## TiO<sub>2</sub> (titanium dioxide) (R3m, rhombohedral)
rVV10 results
remark: without LO-TO splitting
highest zone-center phonon frequency: 720 cm⁻¹
experiment: TiO2 (rutile, P42/mnm): highest zone-centre phonon 826 cm⁻¹ (single crystal, B2g mode)

## Pd<sub>8</sub>TeS (P-4, tetragonal), -0.8% biaxial strain in the (001) plane
PBEsol results
remark: without LO-TO splitting
highest zone-center phonon frequency: 292 cm⁻¹

## CoFCl (P2<sub>1</sub>/m, monoclinic)
r²SCAN+rVV10 results
remark: without LO-TO splitting
highest zone-center phonon frequency: 383 cm⁻¹

## Sr<sub>4</sub>Br<sub>3</sub>Cl<sub>5</sub> (Pm, monoclinic), +1.8% shear strain between [100] and [010]
r2SCAN results
remark: without LO-TO splitting
highest zone-center phonon frequency: 203 cm⁻¹

## ScSi<sub>2</sub> (scandium disilicide) (Cmcm, orthorhombic)
r2SCAN results
remark: without LO-TO splitting
highest zone-center phonon frequency: 454 cm⁻¹

## HgBe4S5 (I-4m2), -3% uniaxial strain along [110]
PBEsol results
remark: without LO-TO splitting
highest zone-center phonon frequency: 645 cm⁻¹

## Cs<sub>2</sub>GaScO<sub>4</sub> (P2/m, monoclinic)
PBEsol results
remark: without LO-TO splitting
highest zone-center phonon frequency: 512 cm⁻¹

## Sc<sub>2</sub>SeS (R3m, rhombohedral)
HSE06 results
remark: without LO-TO splitting
highest zone-center phonon frequency: 353 cm⁻¹

## BaSr<sub>4</sub>N<sub>2</sub>O<sub>2</sub> (C2/m, monoclinic)
PBEsol0 results
remark: without LO-TO splitting
highest zone-center phonon frequency: 462 cm⁻¹

## NiMnCr4Se8 (F-43m)
r2SCAN results
remark: doubtful: the run may have ended in a false, metastable or unconverged electronic or spin state; without LO-TO splitting
highest zone-center phonon frequency: 297 cm⁻¹

## InGa<sub>5</sub>B<sub>2</sub>As<sub>8</sub> (R3m, rhombohedral)
MACE-MPA-0 (machine-learned potential) results
remark: without LO-TO splitting
highest zone-center phonon frequency: 427 cm⁻¹

## Mg<sub>3</sub>V<sub>2</sub>O<sub>8</sub> (magnesium orthovanadate) (Cmce, orthorhombic), +1.2% uniaxial strain along [001]
PBEsol results
remark: without LO-TO splitting
highest zone-center phonon frequency: 910 cm⁻¹